Simulation summary

crystal & symmetry & case & method & result \\
\hline
Ag & C2/m & (001) plane strained biaxially by +2.4%, remaining dimensions unchanged & PBE & mean distance to the nearest neighbour 2.941 Å; shortest distance from Ag to its first shell of neighbours 2.941 Å; longest distance from Ag to its first shell of neighbours 2.998 Å \\
Ag3Cu3Sn2 & Pm & (001) plane strained biaxially by -3%, remaining dimensions unchanged & PBEsol & mean distance to the nearest neighbour 2.671 Å; shortest distance from Cu to its first shell of neighbours 2.646 Å; longest distance from Cu to its first shell of neighbours 2.960 Å \\
Pb2GeSiO8 & P3m1 & fixed Sn2GeSiO8 cell & PBEsol & mean distance to the nearest neighbour 1.767 Å; mean distance from the Pb site to its 4 nearest neighbours 1.959 Å \\
B2 ScAl & Pm-3m & on the lattice of ScPt & PBE & mean distance to the nearest neighbour 2.859 Å; mean distance from the Al site to its 8 nearest neighbours 2.859 Å \\
Pb2SnHgTe4 & P4/mmm & (110) plane strained biaxially by +4.5%, remaining dimensions unchanged & PBEsol & mean distance to the nearest neighbour 3.142 Å; shortest distance from Hg to its first shell of neighbours 3.139 Å; longest distance from Hg to its first shell of neighbours 3.463 Å \\
NiCu7 & Fm-3m & (001) plane strained biaxially by +2%, remaining dimensions unchanged & PBEsol & mean distance to the nearest neighbour 2.536 Å; shortest distance from Cu to its first shell of neighbours 2.536 Å; longest distance from Cu to its first shell of neighbours 2.561 Å \\
Ti4S7Se & Pm & on the lattice of Sn4S7Se & PBE+D3(BJ) & mean distance to the nearest neighbour 2.406 Å; mean distance from the Ti site to its 6 nearest neighbours 2.509 Å \\
PtTi & Pm-3m & fixed CoTi cell & PBEsol & mean distance to the nearest neighbour 2.540 Å; mean distance from the Pt site to its 8 nearest neighbours 2.540 Å \\
BaZrO3 & Cmcm & fixed SrZrO3 cell & PBEsol & mean distance to the nearest neighbour 2.190 Å; mean distance from the Ba site to its first shell of neighbours 2.818 Å \\
ordered GaP0.5As0.5 & P3m1 & (0001) plane strained biaxially by +3%, remaining dimensions unchanged & PBEsol & mean distance to the nearest neighbour 2.421 Å; shortest distance from As to its first shell of neighbours 2.471 Å; longest distance from As to its first shell of neighbours 2.480 Å \\
Ge4SnSiN8 & R3m & +1% biaxial strain in the (0001) plane, other dimensions held & PBEsol & mean distance to the nearest neighbour 1.915 Å; shortest distance from Si to its first shell of neighbours 1.820 Å; longest distance from Si to its first shell of neighbours 1.897 Å \\
L11 CoPt & - & uniaxially strained by -4.5% along [0001], zero transverse strain & PBEsol & mean distance to the nearest neighbour 2.545 Å; shortest distance from Pt to its first shell of neighbours 2.545 Å; longest distance from Pt to its first shell of neighbours 2.664 Å \\
WCrO6 & - & sheet & PBE & mean distance to the nearest neighbour 1.725 Å; height between the outermost atoms 6.216 Å; lattice constant a 3.585 Å; lattice constant b 3.901 Å; mean distance from the Cr site to its 5 nearest neighbours 1.856 Å \\
Sb2Te2S & - & sheet & PBE & mean distance to the nearest neighbour 2.958 Å; height between the outermost atoms 6.884 Å; lattice constant a 4.175 Å; mean distance from the Sb site to its 6 nearest neighbours 2.962 Å \\
Mg7Sn & P-6m2 & fixed Mg7Al cell & PBEsol & mean distance to the nearest neighbour 3.092 Å; mean distance from the Sn site to its 12 nearest neighbours 3.134 Å \\
ScInSe2Te & - & sheet & PBE & mean distance to the nearest neighbour 2.773 Å; height between the outermost atoms 6.475 Å; lattice constant a 4.049 Å; mean distance from the In site to its 6 nearest neighbours 2.918 Å \\
TaAs & I41md & +1% biaxial strain in the (001) plane, other dimensions held & PBEsol & mean distance to the nearest neighbour 2.612 Å; shortest distance from As to its first shell of neighbours 2.612 Å; longest distance from As to its first shell of neighbours 2.628 Å \\
CuCNSe & R3m & on the lattice of CuCNS & PBEsol & mean distance to the nearest neighbour 1.483 Å; mean distance from the Se site to its first shell of neighbours 1.791 Å \\
tetragonal PbTiO3 & - & (001) plane strained biaxially by +2%, remaining dimensions unchanged & PBEsol & mean distance to the nearest neighbour 2.006 Å; shortest distance from O to its first shell of neighbours 1.759 Å; longest distance from O to its first shell of neighbours 2.005 Å \\
MgO & Fm-3m & +3% uniaxial strain along [111], other dimensions held & PBEsol & mean distance to the nearest neighbour 2.126 Å; shortest distance from Mg to its first shell of neighbours 2.126 Å; longest distance from Mg to its first shell of neighbours 2.126 Å \\
TaAsO5 & Pnma & applied [100]–[001] shear of +2.4% & PBE & mean distance to the nearest neighbour 1.761 Å; shortest distance from Ta to its first shell of neighbours 1.911 Å; longest distance from Ta to its first shell of neighbours 2.052 Å \\
Bi2SbSe3 & P3m1 & (0001) plane strained biaxially by +2%, remaining dimensions unchanged & PBE+D3(BJ) & mean distance to the nearest neighbour 2.933 Å; shortest distance from Bi to its first shell of neighbours 2.893 Å; longest distance from Bi to its first shell of neighbours 3.103 Å \\
CoNiSi4 & P4/mmm & (001) plane strained biaxially by +3%, remaining dimensions unchanged & PBEsol & mean distance to the nearest neighbour 2.348 Å; shortest distance from Ni to its first shell of neighbours 2.368 Å; longest distance from Ni to its first shell of neighbours 2.368 Å \\
Pb2TiNbO6 & P4/mmm & (001) plane strained biaxially by -2.25%, remaining dimensions unchanged & PBE & mean distance to the nearest neighbour 2.125 Å; shortest distance from Ti to its first shell of neighbours 1.970 Å; longest distance from Ti to its first shell of neighbours 1.999 Å \\